formula  system  functional  remark  result
the gas-phase dissociation Si(allyl)F3⁻ → SiF3⁻ + allyl  -  ωB97M-V//ωB97X-D3(BJ)  not checked against measurements; the ion is at best metastable  dissociation energy at 0 K 0.41 eV
zinc-blende carborundum  oxygen on the carbon site (O_C), most stable geometry for each charge state  DFT-HSE06  not checked against measurements  transition level above the valence band top at a hydrostatic volume change of -1.5% (+2/+1) 1.985 eV; transition level above the valence band top at a hydrostatic volume change of +1.5% (+2/+1) 1.965 eV; transition level above the valence band top at -2% biaxial strain in the (001) plane in the most favourable orientation (+2/+1) 1.883 eV; transition level above the valence band top at +2% biaxial strain in the (001) plane in the most favourable orientation (+2/+1) 1.786 eV; transition level above the valence band top at -1% strain under uniaxial stress along [110] in the most favourable orientation (+2/+1) 1.904 eV; transition level above the valence band top at +1% strain under uniaxial stress along [110] in the most favourable orientation (+2/+1) 1.924 eV